At the the tool for HSE06 with many-body dispersion level, As2TeS2 [C2/m, #12] (scheme: MBD, parts: chains) shows a HSE06 chain binding energy without vdW correction of 11 meV/Å.
At the the tool for HSE06 with many-body dispersion level, TeBr2 [P1, #1] (scheme: MBD, parts: chains) shows a HSE06 chain binding energy without vdW correction of 1 meV/Å.